Calculated properties

Crystal; Symmetry; Case; Method; Remark; Result
Pt2GeSi; Pmma; Ga substituting for Ge, 12.5% Ga; GGA-PBEsol; -; average DOS within approximately ±0.4 eV of the Fermi level 0.164 states/eV per atom
MgTiNi₂Bi₂; No. 122; -; PET-OMat-S (machine-learned potential); -; "G_VRH 46.89 GPa; VRH-averaged elastic modulus E 119.2 GPa; stiffness matrix element C11 152.0 GPa; stiffness matrix element C12 54.97 GPa; stiffness matrix element C13 53.55 GPa; stiffness matrix element C33 151.2 GPa"
CaY₅Se₆; No. 12; (010) slab, d_slab = 6.0 Å; GGA-PBEsol; -; average DOS within approximately ±0.2 eV of the Fermi level 0.608 states/eV per atom
Ag₃BrI₂; No. 44; -; HSE06 hybrid DFT; -; calculated E_gap 2.43 eV
La₂Pd₆BSn; No. 12; neutral Kr interstitial defect (Krᵢ), simulation box of 30 atoms; HISS; -; average DOS within approximately ±0.4 eV of the Fermi level 0.344 states/eV per atom
ordered Ge₀.₂₅Si₀.₇₅; No. 59; (001) slab, 10.9 Å film with H-terminated surfaces; HSE12; -; electron affinity (EA) 3.36 eV
Cs₂TlVSe₄; No. 121; (001) slab, d_slab = 11.5 Å; optPBE-vdW; doubtful: it includes the strain energy of another functional's geometry; γ_surf 0.28 J/m^2
Ba₇BiSb₂O₂; No. 139; neutral missing O atom (VO), simulation box of 24 atoms; r²SCAN+D3(BJ); -; average DOS within approximately ±0.4 eV of the Fermi level 0.659 states/eV per atom
YNi₃AuB; No. 162; Ga at the B position (GaB), substitution level 1/6; HSE06 hybrid DFT; -; energy of substitution 1.66 eV
PtSbSe; No. 156; Mo at the Sb position (MoSb), substitution level 1/9; TM; -; average DOS within approximately ±0.4 eV of the Fermi level 0.398 states/eV per atom
Ag₈As; No. 139; Pt at the Ag position (PtAg) (next to 11 Ag and 1 As), substitution level 1/24; HSE06 hybrid DFT; -; average DOS within approximately ±0.4 eV of the Fermi level 0.245 states/eV per atom
YPd₄Al₃; No. 166; neutral missing Pd atom (VPd) (14-fold site), simulation box of 32 atoms; r2SCAN meta-GGA; -; "mean outward displacement of first-shell atoms from the defect site -0.027 Å; greatest distance moved by any host atom 0.135 Å"
MgRh₂In; No. 225; Pt at the Rh position (PtRh), substitution level 1/16; r2SCAN meta-GGA; -; average DOS within approximately ±0.4 eV of the Fermi level 0.301 states/eV per atom
Ta3Al2C; P4132; Ti substituting for Ta, 1 in 12; MS-B86bl; doubtful: it includes the strain energy of another functional's geometry; energy of substitution -0.44 eV
HfSiO4; I41/amd; Br substituting for O, 1 in 24; GGA-PBEsol; -; "net spin magnetization integrated over the cell 1 Bohr magnetons; largest local spin magnetic moment μ_spin 0.228 Bohr magnetons"
Ta₂WCu; -; (110) surface slab, roughly 9 Å in thickness, outermost Cu sites occupied by Pt; HISS; -; calculated E_gap 0.00 eV
Cu₈Ti₃; No. 12; -; r2SCAN meta-GGA; -; mean bond length at the Ti site for 12-fold coordination 2.635 Å
Hf4GeSi; P4/mcc; (101) surface, 4.1 Å film; GGA-PBEsol; -; average DOS within approximately ±0.2 eV of the Fermi level 1.125 states/eV per atom
Hf₃Te₂; No. 139; nanosheet, 1-layer; DFT-LDA; -; average DOS within approximately ±0.2 eV of the Fermi level 0.529 states/eV per atom
TaNbMoS₅Se; No. 1; -; r²SCAN+D3(BJ); -; average volume per atom 19.2 Å³ per atom
Ta3W5; Im-3m; -; EAM (force field); -; average volume per atom 16.5 Å³ per atom
HfVAu₄; No. 123; -; r2SCAN meta-GGA; -; "a 3.501 Å; cell parameter along the c axis 8.631 Å; calculated density 15.97 g/cc; average distance from each atom to its closest neighbor 2.834 Å; minimum interatomic distance 2.789 Å"
Sc₆SiSe₅; No. 12; -; r²SCAN+D3(BJ)-ATM; -; average volume per atom 20.2 Å³ per atom
Pd₈AuZn₂; No. 71; Al at the Zn position (AlZn), substitution level 1/6; GGA-PBEsol; -; average DOS within approximately ±0.4 eV of the Fermi level 0.898 states/eV per atom